Computed values

C$_{10}$H$_{10}$ClNO (P2$_1$) / hybrid DFT (HSE06) / calculated least direct gap: 2.97 eV / calculated band gap with spin-orbit coupling: 2.88 eV
KLaPo2 (R-3m) / hybrid DFT (HSE06) / calculated least direct gap: 2.58 eV / calculated band gap with spin-orbit coupling: 1.10 eV / calculated least direct gap with spin-orbit coupling: 1.93 eV
PtCOI2 (C2/c) / r2SCAN+rVV10 / calculated least direct gap: 1.89 eV / calculated band gap with spin-orbit coupling: 1.71 eV
KScSe$_2$ (R$\bar{3}$m) / hybrid DFT (HSE06) / calculated least direct gap: 3.10 eV / calculated band gap with spin-orbit coupling: 2.13 eV / calculated least direct gap with spin-orbit coupling: 2.94 eV